Computed values

Within PET-OMat-S (machine-learned potential), MnNiTi2O6 [R3] (remark: not the ground state) is found to have an energy relative to the composition-weighted average of NiTiO3 and MnTiO3 in their R-3 forms of 2.882 meV per atom.
Neutral S on the Se site (S_Se) in ordered CdS0.5Se0.5 [P3m1] (36-atom cell, from the pure elements) was studied in PBEsol, where its defect formation energy equals -0.15 eV.
F replacing O (F_O) (next to 1 Cd and 3 Sn) in CdSn2O3 [C2/m] (1 in 18) was studied in r²SCAN+D3(BJ), where its theoretical largest gap near EF equals 1.360 eV and its theoretical HOMO-LUMO gap equals 0.000 eV.
Within r2SCAN, a neutral Ge vacancy in a sheet of GeIn2Te4 (28-atom cell, from the pure elements) is found to have a defect formation energy of 0.72 eV.
a (100)-oriented SrPbHf2O6 surface [I-42m] (5.7 Å film) was studied in WC, where its theoretical min. direct gap equals 3.888 eV.
Within PBE+D3(BJ), a sheet of Mo2S3Se [C2/m] (1 layer) (remark: doubtful) is found to have an electron affinity of 3.80 eV.
A neutral vacant Ti site (Va_Ti) (site 2 of 2) in MgCdTi2O6 [R3] (40-atom cell, from the pure elements) was studied in MACE-MPA-0+D3(BJ) (machine-learned potential), where its defect formation energy equals 14.61 eV.
a (100)-oriented γ-MoNi3 surface (6.3 Å film) was studied in r2SCAN (remark: doubtful: it includes the strain energy of another functional's geometry), where its surface energy σ equals 2.48 J m-2.
ordered Sn0.5Si0.5C [Cm] was studied in r2SCAN, where its mean atomic volume equals 12.9 Å3/atom.
Ge2BiSbSe5 [Cm] was studied in PBE (remark: doubtful), where its directionally averaged hole effective mass (harmonic mean) equals 0.334 mₑ.
Ga3PAsSb [P3m1] was studied in MACE-MPA-0 (machine-learned potential), where its lowest ω_opt(Γ) (< 0 if imaginary) equals 45.38 1/cm.
Within PBE+D3(BJ), a 2D slab of CuSnO2 [P4mm] (4 layers) (remark: doubtful) is found to have an average DOS within approximately ±0.2 eV of the Fermi level of 0.384 states/eV per atom.